{"compound": "near-interfacial V_O defect with one S atom added, a-HfO2 on a-InGa3Zn2O8", "system": "at a depth of 0.2 Å in amorphous HfO2 from interface 1", "method": "DFT-r2SCAN", "remark": "one site in one model; shallow levels aren't counted; the passivant doesn't stay bonded at the defect; the defect moves or rebonds away from this site; includes a wider rearrangement of the stack; a more oxidized form may be more stable", "q(E_F = E_VBM), a-InGa3Zn2O8 [e]": 6, "equilibrium defect charge in the n-type limit, E_F = E_C of amorphous InGa3Zn2O8 [e]": 4}